the elementary step SiH3Cl* → SiH3* + Cl* on NiSi(111) (Ni/Si termination, CH2CHCH2 precoverage 1.7 nm⁻²) (cell cross-section 1.16 nm^2) was studied in optB88-vdW//rev-vdW-DF2 (remark: not checked against measurements), where its reaction energy (each species adsorbed separately) equals -1.36 eV.

An Ir_Ga center in zinc-blende GaP [F-43m, no. 216] (lowest formation energy configuration for each q) was studied in HSE06 (remark: the spin is unsure; not checked against measurements), where its isotropic principal value of the elastic dipole (positive if it expands the crystal) (charge -1, Fermi level at the valence band top) equals -1.8 eV.

Within CCSD(T) with measured sublimation enthalpies and rev-vdW-DF2's formation energy of the solid, the reaction 5 Ti(CH3)2Cp2(g) + 13 SiH4(g) → Ti5Si3(s) + 10 cyclo[CH(SiH3)CHCHCHCH](g) + 5 C2H4(g) + 16 H2(g) is found to have a reaction enthalpy at 298 K of 7.22 eV.

a Si dangling bond (backed by three O) with As in place of the Si near the interface of SiO2 on Si0.75Ge0.25(001) strained to Si (depth in a-SiO2 = 3.6 Å, relative to interface 2) was studied in HSE06 (remark: one site in one model; shallow levels aren't counted), where its stable charge across the gap of Si0.75Ge0.25 equals 0.00 e.

the reaction Al(C2H5)(MeCp)* → Al(MeCp)* + C2H5* on Al-terminated D023-ZrAl3(110) was studied in harmonic transition-state theory on rev-vdW-DF2 (remark: this method missed its lab check on barriers), where its log10 of the forward rate constant in s⁻¹ (200 °C) equals 11.7, its log10 of the forward rate constant in s⁻¹ (300 °C) equals 11.9, its log10 of the forward rate constant in s⁻¹ (400 °C) equals 12.0 and its log10 of the backward rate constant in s⁻¹ (300 °C, per site at unit coverages) equals 10.3.

An O atom (in CO; bonded to C) of reacted CO (turned into C2H3O (with CH3 from the slab, on Si)) on OSiMe3- and OH-terminated amorphous SiO2 (2.1 and 2.1 per nm², respectively) (adsorbate coverage of 0.69 per nm²) was studied in PBEsol ΔSCF on r²SCAN+rVV10 geometries (remark: not checked against measurements; one small patch, and a learned potential made the glass; the surface is metastable, as it has a lower form; other products may be lower), where its core-level O 1s binding-energy shift (relative to O bonded to C in gaseous CO) equals -6.14 eV.

Within transition-state theory on r²SCAN+rVV10, the reaction CoCp(CO)2 → Co(C5H5)(CO)* + CO* (dissociative adsorption) on clean platinum (111) surface (periodic surface cell, 1.07 nm²) (remark: this method missed its lab check on barriers; a structure isn't fully relaxed; its electronic state is in doubt) is found to have a log10 of the rate constant of crossing the barrier in s⁻¹ (from the adsorbed state, 100 °C) of 9.4, a log10 of the rate constant of crossing the barrier in s⁻¹ (from the adsorbed state, 200 °C) of 10.1, a log10 of the rate constant of crossing the barrier in s⁻¹ (from the adsorbed state, 300 °C) of 10.6 and a log10 of the rate constant of crossing the barrier in s⁻¹ (from the adsorbed state, 400 °C) of 11.0.

The N_O-H_i complex in hexagonal GeO2 (charge +1, spin 1/2, about C1 symmetry, nucleus: Ge with 3 O at 1.71 to 1.73 Å and 1 N at 1.91 Å, 1.91 Å from the atom with the most spin, mean of 2 alike) was studied in PBEsol on HSE06 geometries, where its quadrupole coupling eQVzz/h of ⁷³Ge equals -34.9 MHz and its net spin on the atom (in its Voronoi cell) equals -0.006 electrons.

An O atom (bonded to 2 In and 1 Ga; 3.22 Å from the defect) at an O vacancy holding one H (charge +1; as H on metal; the missing O was bonded to 1 In and 2 Zn; nearest metals Zn at 1.9 Å, Zn at 2.0 Å, In at 2.1 Å, In at 3.3 Å and Ga at 3.4 Å) in non-crystalline In–Ga–Zn oxide with [In]:[Ga]:[Zn] = 3:1:2 was studied in r²SCAN (remark: not checked against measurements; a learned potential made the glass; without the cell's charged background, about 0.2 eV higher per unit of positive charge; with the core hole its sign may differ), where its initial-state O 1s binding-energy shift (relative to its element's mean in the defect-free film) equals 0.16 eV and its initial-state O 1s binding-energy shift (relative to the same atom without the defect) equals 0.06 eV.

Within transition-state theory on rev-vdW-DF2 with r²SCAN+rVV10's prefactor, Cu/ML-WS2 (single adatom) at 1.5% biaxial tension (remark: the same calculation in r2SCAN+rVV10 missed its lab check on barriers) is found to have a rate per path of hopping in the easiest direction (25 °C) of 6e+09 s⁻¹, a rate per path of hopping in the easiest direction (100 °C) of 2.3e+10 s⁻¹ and a rate per path of hopping in the easiest direction (250 °C) of 1e+11 s⁻¹.

Within r²SCAN, an ordered alloy formed by replacing 1 out of every 16 Cu atoms with Ru in Cu [Fm-3m, no. 225] (neutral Im-3m Cu15Ru cell, [110] uniaxial tensile loading, all other stresses relaxed to zero) (remark: run without spin, though a magnetic state lies lower at the highest stress) is found to have a volume change (at 1% tensile strain) of 0.3 %, a volume change (at 2.5% tensile strain) of 0.7 %, a volume change (at 5% tensile strain) of 1.2 %, a volume change (at 6.2% tensile strain) of 1.3 %, a volume change (at 6.8% tensile strain) of 1.4 % and a volume change (at 7.5% tensile strain) of 1.4 %.

Within CCSD(T)//ωB97X-D3(BJ), e + Nb(SH)5 → SH + Nb(SH)4+ + 2e (dissociative ionization, gas phase) (remark: not checked against measurements) is found to have a thermochemical threshold energy at 0 K of 9.35 eV.

Within r²SCAN+rVV10, a surface O atom (bonded to 2 Hf, and to Si of the adsorbate; 0.1 Å above the adsorbate-free surface's top heavy atom) beside reacted SiI4 (split into I3Si (on Hf and O) and I (on Hf)) on clean (-111) face of HfO2 in the monoclinic phase (adsorbate coverage of 0.76 per nm²) (remark: other products may be lower) is found to have a shortest bond length O-Hf of 2.21 Å, a longest bond length O-Hf of 2.27 Å and a bond length O-Si (to the adsorbate) of 1.60 Å.

Within optB88-vdW//rev-vdW-DF2, SiH4(a) → SiH3(a) + H(a) on Si-terminated Mo3Si(110) predosed to a coverage of 6.7 I atoms/nm² (cell cross-section 1.35 nm^2) (remark: the same calculation in rev-vdW-DF2 missed its lab check on clean surfaces' barriers; the layer rearranges into a higher form than its reference, and a lower one may exist) is found to have a reverse activation barrier from the separately adsorbed products of 0.57 eV and an energy of the transition state relative to the gas-phase reactant of 0.81 eV.

Within LAK on r²SCAN geometries, an In atom (bonded to 6 O at 2.10 to 2.33 Å) in amorphous form of In2O3 (no defects, quench #5) (remark: such values missed their lab check, which had only other elements; a learned potential made the glass) is found to have a quadrupole coupling C_Q of ¹¹⁵In of 194 MHz.

Within r²SCAN+rVV10, the reaction OH* + HCOOH → O2CH* + H2O (surface group's replacement) on OH-covered a-InGaZnO4 with 6.9 OH sites per nm² (slab area 1.16 nm² per cell) (remark: one patch of a glass that a learned potential made) is found to have a change in the cell's outward dipole (after the step, with any gaseous product gone, from the surface before the step) of 0.08 e Å.